RPBE//rev-vdW-DF2 gives the surface reaction CH3CH2OH_ads → CH3CH2O_ads + H_ads on Rh(111) with 3.0 × 10¹⁴ cm⁻² of preadsorbed PF3 (surface cell area 1.01 nm²) (remark: any barrier to entering the layer is left out) a saddle-point energy with respect to the gaseous reactant of 1.07 eV.
RPBE//rev-vdW-DF2 gives the reaction HCHO* → HCO* + H* on Mo(110) precovered with 1.7 PhEt per nm² (1.75 nm² cell, PhEt: ethylbenzene) (remark: the search may have missed a lower arrangement of the layer; any barrier to entering the layer is left out) a saddle-point energy with respect to the gaseous reactant of -0.94 eV.
RPBE//rev-vdW-DF2 gives SiBrI3* dissociation to SiI3* + Br* over the hexagonal MoSi2(10-11) surface with Si termination a saddle-point energy with respect to the gaseous reactant of 1.13 eV.
r2SCAN+rVV10//rev-vdW-DF2 predicts that the reaction CH3CH(CH3)OH* → CH3CH(CH2)OH* + H* on Ru(0001) precovered with 9.8 CO per nm² (1.02 nm² cell) (remark: the same calculation in rev-vdW-DF2 missed its lab check on clean surfaces' barriers; any barrier to entering the layer is left out) has a saddle-point energy with respect to the gaseous reactant of -0.25 eV.
r2SCAN+rVV10//rev-vdW-DF2 predicts that H loss from SiH2I2* to form SiHI2* and H* on the Si-terminated (111) facet of C54-type TiSi2 already bearing 10.3 Cl adatoms per nm² (surface cell area 1.36 nm²) (remark: the same calculation in rev-vdW-DF2 missed its lab check on clean surfaces' barriers; the layer has a lower arrangement that the search missed; the surface itself rearranges; counts from the reactant's rearranged layer; may include a further rebuilding of the surface; the barrier may be too low, as DFT didn't follow the whole path) has a saddle-point energy with respect to the gaseous reactant of 1.12 eV.
rev-vdW-DF2 predicts that the reaction Al(CH3)3* → Al(CH3)2* + CH3* on Al/Ni-terminated NiAl(110) precovered with 3.0 (EtCp) per nm² (surface cell area 1.64 nm²) (remark: this method missed its lab check on clean surfaces' barriers; the saddle has no imaginary mode on a rigid slab; the layer rearranges into a higher form than its reference, and a lower one may exist; any barrier to entering the layer is left out) has a saddle-point energy with respect to the gaseous reactant of 0.10 eV.
r2SCAN+rVV10//rev-vdW-DF2 gives the reaction N2H4* → 2 NH2* on Ir(111) precovered with 1.9 hfac per nm² (1.61 nm² cell, hfac: hexafluoroacetylacetonate) (remark: the same calculation in rev-vdW-DF2 missed its lab check on clean surfaces' barriers; the barrier may be too low, as DFT didn't follow the whole path; any barrier to entering the layer is left out) a saddle-point energy with respect to the gaseous reactant of -2.09 eV.
r2SCAN+rVV10//rev-vdW-DF2 predicts that the elementary step SiHCl3* → SiHCl2* + Cl* on the Ni/Si-terminated NiSi(111) surface precovered by 0.6 iPr-dad nm⁻² (1.54 nm² cell, iPr-dad: 1,4-diisopropyl-1,4-diazabutadiene) (remark: the same calculation in rev-vdW-DF2 missed its lab check on clean surfaces' barriers; the path may rise further; any barrier to entering the layer is left out; only an estimate, as no saddle converged) has a saddle-point energy with respect to the gaseous reactant of -0.29 eV.